First-principles data

Within GGA-PBE, BaGa2O4 [P6322] is found to have a net spin moment of 0.00 μ_B/atom.